YCuNiB$_2$C (space group I$\bar{4}$m2, tetragonal) by DFT-PBEsol => intrinsic resistivity at 300 K 29.4 μΩ cm